crystal & case & method & remark & initial-state O 1s core-level shift (CLS) from the mean O binding energy in the defect-free film [eV] & change in the atom's initial-state O 1s binding energy on introducing the defect [eV] \\
\hline
In-Ga-Zn oxide (amorphous, 1:1:2 metal atomic ratio) & O atom (bonded to 1 In, 1 Ga and 1 Zn; 3.05 Å from the defect) at an O vacancy (charge 0; the missing O was bonded to 2 Ga and 1 Zn; nearest metals Ga at 1.6 Å, Ga at 1.6 Å, Zn at 2.4 Å, Zn at 3.2 Å and Zn at 3.6 Å) & r²SCAN & not checked against measurements; a learned potential made the glass; with the core hole its sign may differ & -0.23 & -0.04 \\
a-InGaZnO$_{4}$ (cooling rate 3 K/ps) & O atom (bonded to 2 In, 1 Ga and 1 Zn; 3.32 Å from the defect) at interstitial H (charge -1; as H on metal; nearest metals In at 1.8 Å, Ga at 2.1 Å, Ga at 2.6 Å, Ga at 2.8 Å and Ga at 2.8 Å) & r²SCAN & not checked against measurements; a learned potential made the glass; usually not the lowest form at this charge; includes a lasting rearrangement of the glass; without the cell's charged background, about 0.2 eV higher per unit of positive charge; with the core hole its sign may differ & 0.67 & -0.01 \\
In-Ga-Zn oxide (amorphous, 2:1:1 metal atomic ratio) & O atom (bonded to 3 In and 1 Zn; 3.36 Å from the defect) at an O vacancy (charge +2; the missing O was bonded to 3 In and 1 Zn; nearest metals In at 2.2 Å, In at 2.6 Å, Zn at 2.7 Å, In at 2.7 Å and In at 3.3 Å) & r²SCAN & not checked against measurements; a learned potential made the glass; includes a lasting rearrangement of the glass; without the cell's charged background, about 0.2 eV higher per unit of positive charge; with the core hole its sign may differ & 0.17 & 0.06 \\
In-Ga-Zn oxide (amorphous, 10:1:1 metal atomic ratio) & O atom (bonded to 3 In and 1 Zn; 3.74 Å from the defect) at interstitial H (charge -1; as a hydroxyl; nearest metals Zn at 2.5 Å, In at 2.6 Å, In at 2.6 Å, In at 3.0 Å and In at 3.3 Å) & r²SCAN & not checked against measurements; a learned potential made the glass; it may ionize in a larger cell; metals trap two of the electrons, and in HSE06 such forms are almost never as stable as charge +1; without the cell's charged background, about 0.2 eV higher per unit of positive charge; with the core hole its sign may differ & -0.08 & -0.45 \\
amorphous In-Ga mixed oxide with a molar In-to-Ga ratio of 1:1 & O atom (bonded to 2 In and 1 Ga; to 3 In and 1 Ga without the defect; 1.61 Å from the defect) at interstitial H (charge -1; as a hydroxyl; nearest metals Ga at 2.6 Å, In at 2.6 Å, In at 2.6 Å, In at 2.7 Å and In at 3.2 Å) & r²SCAN & not checked against measurements; a learned potential made the glass; it may ionize in a larger cell; metals trap two of the electrons, and in HSE06 such forms are almost never as stable as charge +1; without the cell's charged background, about 0.2 eV higher per unit of positive charge; with the core hole its sign may differ & 0.06 & -0.38 \\
In-Ga-Zn oxide (amorphous, 1:2:1 metal atomic ratio) & O atom (bonded to 2 Ga and 1 Zn; 2.72 Å from the defect) at an O vacancy holding one H (charge +1; as H on metal; the missing O was bonded to 1 In, 1 Ga and 1 Zn; nearest metals Ga at 1.8 Å, In at 2.1 Å, Zn at 2.5 Å, Ga at 2.8 Å and Zn at 3.4 Å) & r²SCAN & not checked against measurements; a learned potential made the glass; without the cell's charged background, about 0.2 eV higher per unit of positive charge; with the core hole its sign may differ & 0.11 & 0.29 \\
amorphous In-Ga-Zn oxide (In:Ga:Zn = 2:1:3) & O atom (bonded to 3 In and 1 Zn; 2.52 Å from the defect) at an O vacancy holding one H (charge +1; as H on metal; the missing O was bonded to 1 In and 2 Zn; nearest metals Zn at 2.0 Å, Zn at 2.2 Å, In at 2.5 Å, Zn at 3.0 Å and In at 3.1 Å) & r²SCAN & not checked against measurements; a learned potential made the glass; without the cell's charged background, about 0.2 eV higher per unit of positive charge; with the core hole its sign may differ & -0.16 & -0.12 \\
amorphous In-Ga-Zn oxide (In:Ga:Zn = 5:1:3) & O atom (bonded to 1 In, 1 Ga and 2 Zn; to 2 In and 1 Ga without the defect; 3.41 Å from the defect) at interstitial H (charge -1; as a hydroxyl; nearest metals In at 2.5 Å, In at 2.6 Å, In at 2.6 Å, In at 2.7 Å and Zn at 3.4 Å) & r²SCAN & not checked against measurements; a learned potential made the glass; it may ionize in a larger cell; metals trap two of the electrons, and in HSE06 such forms are almost never as stable as charge +1; includes a lasting rearrangement of the glass; without the cell's charged background, about 0.2 eV higher per unit of positive charge; with the core hole its sign may differ & -0.54 & -0.34 \\
Ga$_{2}$O$_{3}$ with an amorphous structure & O atom (bonded to 3 Ga; 3.06 Å from the defect) (the lower in shift of 2 such) at an O vacancy (charge 0; the missing O was bonded to 3 Ga; nearest metals Ga at 1.6 Å, Ga at 1.6 Å, Ga at 1.9 Å, Ga at 3.4 Å and Ga at 3.5 Å) & r²SCAN & not checked against measurements; a learned potential made the glass; with the core hole its sign may differ & 0.29 & 0.03 \\
amorphous In-Ga oxide (In:Ga = 2:1) & O atom (bonded to 3 Ga; 2.59 Å from the defect) at interstitial H (charge -1; as a hydroxyl; nearest metals Ga at 2.3 Å, In at 2.6 Å, Ga at 2.7 Å, In at 3.0 Å and Ga at 3.5 Å) & r²SCAN & not checked against measurements; a learned potential made the glass; it may ionize in a larger cell; metals trap two of the electrons, and in HSE06 such forms are almost never as stable as charge +1; includes a lasting rearrangement of the glass; without the cell's charged background, about 0.2 eV higher per unit of positive charge; with the core hole its sign may differ & -0.14 & 0.15 \\
In-Ga-Zn oxide (amorphous, 4:2:3 metal atomic ratio) & O atom (bonded to 3 In and 1 Zn; 2.65 Å from the defect) at interstitial H (charge -1; as H on metal; nearest metals Zn at 1.6 Å, In at 1.9 Å, In at 2.4 Å, In at 3.1 Å and In at 3.2 Å) & r²SCAN & not checked against measurements; a learned potential made the glass; usually not the lowest form at this charge; includes a lasting rearrangement of the glass; without the cell's charged background, about 0.2 eV higher per unit of positive charge; with the core hole its sign may differ & -0.20 & 0.04 \\
amorphous In-Ga mixed oxide with a molar In-to-Ga ratio of 1:2 & O atom (bonded to 1 In and 3 Ga; 3.50 Å from the defect) at interstitial H (charge +1; as a hydroxyl; nearest metals Ga at 2.5 Å, Ga at 2.6 Å, In at 2.7 Å, Ga at 2.7 Å and In at 2.9 Å) & r²SCAN & not checked against measurements; a learned potential made the glass; includes a lasting rearrangement of the glass; without the cell's charged background, about 0.2 eV higher per unit of positive charge; with the core hole its sign may differ & -0.02 & 0.06 \\
In-Ga-Zn oxide (amorphous, 5:1:6 metal atomic ratio) & O atom (bonded to 2 In and 1 Ga; 3.01 Å from the defect) at an O vacancy holding two H (charge 0; as two H on metals; the missing O was bonded to 1 In, 1 Ga and 1 Zn; nearest metals Zn at 1.9 Å, Ga at 1.9 Å, In at 2.3 Å, Zn at 3.4 Å and Zn at 3.5 Å) & r²SCAN & not checked against measurements; a learned potential made the glass; with the core hole its sign may differ & -0.23 & -0.12 \\
In-Ga-Zn oxide (amorphous, 4:1:1 metal atomic ratio) & O atom (bonded to 2 In and 1 Ga; 2.70 Å from the defect) at interstitial H (charge +1; as a hydroxyl; nearest metals Ga at 2.4 Å, In at 2.7 Å, In at 2.7 Å, Ga at 2.9 Å and Ga at 3.1 Å) & r²SCAN & not checked against measurements; a learned potential made the glass; without the cell's charged background, about 0.2 eV higher per unit of positive charge; with the core hole its sign may differ & 0.16 & 0.14 \\
amorphous In-Zn mixed oxide with a molar In-to-Zn ratio of 1:1 & O atom (bonded to 2 In and 2 Zn; 2.90 Å from the defect) at an O vacancy holding two H (charge +2; as one H on metal and a hydroxyl; the missing O was bonded to 3 In and 1 Zn; nearest metals Zn at 1.9 Å, In at 2.2 Å, In at 2.2 Å, In at 2.7 Å and Zn at 3.3 Å) & r²SCAN & not checked against measurements; a learned potential made the glass; the structure isn't a minimum in HSE06; without the cell's charged background, about 0.2 eV higher per unit of positive charge; with the core hole its sign may differ & 0.29 & 0.28 \\
amorphous In-Zn mixed oxide with a molar In-to-Zn ratio of 1:3 & O atom (bonded to 1 In and 3 Zn; to 4 Zn without the defect; 3.71 Å from the defect) at an O vacancy holding one H (charge -1; as H on metal; the missing O was bonded to 1 In and 3 Zn; nearest metals Zn at 1.5 Å, Zn at 1.8 Å, In at 2.0 Å, Zn at 2.5 Å and Zn at 3.1 Å) & r²SCAN & not checked against measurements; a learned potential made the glass; it may ionize in a larger cell; metals trap two of the electrons, and in HSE06 such forms are almost never as stable as charge +1; without the cell's charged background, about 0.2 eV higher per unit of positive charge; with the core hole its sign may differ & 0.45 & -0.21 \\
amorphous Ga-Zn mixed oxide with a molar Ga-to-Zn ratio of 1:5 & O atom (bonded to 1 Ga and 3 Zn; 2.68 Å from the defect) at an O vacancy holding two H (charge 0; as two H on metals; the missing O was bonded to 2 Ga and 1 Zn; nearest metals Ga at 1.7 Å, Zn at 1.9 Å, Ga at 2.9 Å, Zn at 3.4 Å and Zn at 3.6 Å) & r²SCAN & not checked against measurements; a learned potential made the glass; includes a lasting rearrangement of the glass; with the core hole its sign may differ & -0.24 & -0.81 \\
amorphous In-Ga-Zn oxide (In:Ga:Zn = 2:1:2) & O atom (bonded to 2 In and 1 Ga; to 2 In and 2 Ga without the defect; 2.58 Å from the defect) at an O vacancy holding one H (charge -1; as H on metal; the missing O was bonded to 1 In, 1 Ga and 2 Zn; nearest metals Ga at 1.5 Å, In at 1.9 Å, Zn at 2.2 Å, In at 3.0 Å and In at 3.6 Å) & r²SCAN & not checked against measurements; a learned potential made the glass; metals trap two of the electrons, and in HSE06 such forms are almost never as stable as charge +1; without the cell's charged background, about 0.2 eV higher per unit of positive charge; with the core hole its sign may differ & -0.42 & -0.33 \\
amorphous In-Ga-Zn oxide (In:Ga:Zn = 2:2:1) & O atom (bonded to 2 Ga and 1 Zn; 2.98 Å from the defect) at interstitial H (charge +1; as a hydroxyl; nearest metals Ga at 2.3 Å, Ga at 2.5 Å, Zn at 2.6 Å, In at 2.7 Å and Zn at 3.2 Å) & r²SCAN & not checked against measurements; a learned potential made the glass; without the cell's charged background, about 0.2 eV higher per unit of positive charge; with the core hole its sign may differ & 0.38 & 0.17 \\